DFT results

When a bromine substitutional (Br<sub>C</sub>) in diamond (C) (q = +1, without phonon-carrier scattering) is calculated with r²SCAN + T-matrix and Boltzmann transport (remark: this method missed its lab check on dopants that give free carriers; rough, as it's largely extrapolated to long waves), the κ<sub>L</sub> at 300 K with 1 × 10²¹ defects/cm³ is 117 W/m-K.
When a substitutional manganese impurity at the aluminum site (Mn<sub>Al</sub>) in α-Al<sub>2</sub>O<sub>3</sub> [R-3c, rhombohedral] (orientation-averaged, defect charge +1, spin moment 3 μ<sub>B</sub>, concentration 1·10²⁰ cm⁻³, neglecting scattering by free electrons and holes) is calculated with HSE06 (partly with r²SCAN force constants) + T-matrix and Boltzmann transport (remark: the same calculation in r2SCAN missed its lab check on dopants that give free carriers; the defect's scattering is probably a little low; leaves out scattering by the defect's spin or reorientation), the phonon thermal conductivity k<sub>ph</sub> at 300 K for a Casimir length of 20 nm is 12.0 W/m-K, the phonon thermal conductivity k<sub>ph</sub> at 300 K for a Casimir length of 100 nm is 19.8 W/m-K and the phonon thermal conductivity k<sub>ph</sub> at 300 K for a Casimir length of 1000 nm is 29.1 W/m-K.